Calculated properties

Nb2Sn3S10 (niobium tin sulfide) (C2/m) by rVV10 -> heat of formation -0.74 eV atom⁻¹
Be2HgZnS4 (Cm) by HSE -> heat of formation -0.76 eV atom⁻¹
VIrCoNi intermetallic (Pmmm) by GGA-PBEsol -> heat of formation -0.32 eV atom⁻¹
Ag5Pd5Sn2 intermetallic (Pmm2), Pmm2 atomic arrangement with 17% mixed pairs by r²SCAN -> heat of formation -0.19 eV atom⁻¹
C12H4P2Se2 (P-1) by r2SCAN+rVV10 -> heat of formation 0.40 eV atom⁻¹
TlHBr2 (I4/mcm) by DFT-LDA (remark: doubtful: it includes the strain energy of another functional's geometry) -> heat of formation -0.73 eV atom⁻¹
Ba3Sr3Zn2CdGe3 (Imm2) by r²SCAN -> heat of formation -0.45 eV atom⁻¹
V5Co6Si (vanadium cobalt silicide) (Cmmm) by GGA-PBEsol -> heat of formation -0.22 eV atom⁻¹
LuHBrI (P3m1) by r2SCAN+D3(BJ) -> heat of formation -1.64 eV atom⁻¹
InCa3NSb2 (Immm) by r²SCAN -> heat of formation -0.96 eV atom⁻¹
GeSn3S7Se (R3m) by MACE-MPA-0 (machine-learned potential) -> heat of formation -0.33 eV atom⁻¹
Ta3NbN5 (Cm) by MACE-MPA-0 (machine-learned potential) -> heat of formation -1.10 eV atom⁻¹